{"formula": "WVC2", "sg": "Pmm2, orthorhombic", "xc": "PET-MAD-S 1.6 (machine-learned potential)", "E_form [eV atom⁻¹]": -0.3}
{"formula": "Mo2P3F3", "sg": "Cmmm, orthorhombic", "xc": "PET-MAD-S 1.6 (machine-learned potential)", "E_form [eV atom⁻¹]": -0.9}
{"formula": "zirconium(IV) oxide", "sg": "I4/m, tetragonal", "xc": "DFT (PBEsol)", "E_form [eV atom⁻¹]": -3.4, "experiment": "ZrO2 (phase not stated): formation enthalpy -1101.3 kJ/mol, or -3.8047 eV/atom (298 K)"}
{"formula": "Ti3WSi8", "sg": "Cm, monoclinic", "xc": "PET-OMat-S (machine-learned potential)", "E_form [eV atom⁻¹]": -0.4}
{"formula": "CaSnCdO3", "sg": "P4mm, tetragonal", "xc": "rev-vdW-DF2", "E_form [eV atom⁻¹]": -1.7}
{"formula": "Ga3Al4PAs6", "sg": "Cm, monoclinic", "xc": "DFT (PBE)", "E_form [eV atom⁻¹]": -0.4}
{"formula": "CdNiPCl", "sg": "I-4m2, tetragonal", "xc": "RPBE", "E_form [eV atom⁻¹]": 0.0}
{"formula": "BaTi3O6", "sg": "P4/mmm, tetragonal", "xc": "DFT (PBE)", "E_form [eV atom⁻¹]": -2.7}
{"formula": "In3N2As", "sg": "I-4m2", "xc": "DFT (PBE)", "E_form [eV atom⁻¹]": 0.2}
{"formula": "ordered AlP0.25As0.75", "sg": "P3m1, trigonal", "xc": "DFT-LDA", "E_form [eV atom⁻¹]": -0.5}
{"formula": "Ba2HgGa2O6", "sg": "R-3m, rhombohedral", "xc": "PBE+D3", "E_form [eV atom⁻¹]": -1.8}
{"formula": "antifluorite dimagnesium stannide", "sg": "Fm-3m, cubic", "xc": "MACE-MPA-0 (machine-learned potential)", "E_form [eV atom⁻¹]": -0.2, "experiment": "formation enthalpy -76.57 kJ/mol"}
{"formula": "ordered Hf0.4Zr0.6Se2", "sg": "I4/mmm, tetragonal", "xc": "LAK", "remark": "doubtful: it includes the strain energy of another functional's geometry", "E_form [eV atom⁻¹]": -1.1}
{"formula": "VPtS2Se2", "sg": "C2/m, monoclinic", "xc": "PBE+D3(BJ)", "E_form [eV atom⁻¹]": -0.5}
{"formula": "NaWOH3", "sg": "P-1", "xc": "WC", "E_form [eV atom⁻¹]": -0.5}
{"formula": "Cs2Mg3N2S", "sg": "P6/mmm, hexagonal", "xc": "revPBE", "remark": "doubtful: it includes the strain energy of another functional's geometry", "E_form [eV atom⁻¹]": -0.3}
{"formula": "ordered Nb0.5Ta0.5N", "sg": "P-6m2, hexagonal", "xc": "DFT (PBE)", "E_form [eV atom⁻¹]": -1.2}
{"formula": "HfIrSi2", "sg": "Pmma, orthorhombic", "xc": "PET-OMat-S (machine-learned potential)", "E_form [eV atom⁻¹]": -0.5}
{"formula": "NbZrO4", "sg": "P-4m2, tetragonal", "xc": "DFT (PBE)", "E_form [eV atom⁻¹]": -2.8}
{"formula": "ordered InSe0.75S0.25", "sg": "P-6m2, hexagonal", "xc": "PET-OMAD-S+D3(BJ) (machine-learned potential)", "E_form [eV atom⁻¹]": -0.5}
{"formula": "HfNb2CN2", "sg": "I4mm, tetragonal", "xc": "DFT-LDA", "remark": "doubtful: it includes the strain energy of another functional's geometry", "E_form [eV atom⁻¹]": -1.4}
{"formula": "Sr2ScNbO6", "sg": "P4/mmm, tetragonal", "xc": "DFT (PBEsol)", "E_form [eV atom⁻¹]": -3.2}
{"formula": "W4Ta", "sg": "R-3m, rhombohedral", "xc": "SCAN", "E_form [eV atom⁻¹]": -0.1}
{"formula": "ordered Mg0.375Zn0.625O", "sg": "P3m1, trigonal", "case": "P3m1-type order, 25% pairs of dissimilar atoms", "xc": "SevenNet-l3i5 (machine-learned potential)", "E_form [eV atom⁻¹]": -1.9}